DFT results

## Cu6PtNiIr2 in Pm, monoclinic
r2SCAN results
computed band gap: 0.00 eV

## MgCa2H6 in P-3m1, trigonal
HSE06 results
energy of formation: -0.44 eV/atom

## CoSeS in Pmn2_1, orthorhombic
HSE06 results
density of states within about 0.4 eV of the Fermi level: 0.200 states/eV per atom
spin polarisation near the Fermi level: 100 %
largest spin moment on one atom: 1.272 μB

## ZrSnS2TeSe in Pm, 2 + 2 superlattice
vdW-DF2 results
computed band gap: 0.00 eV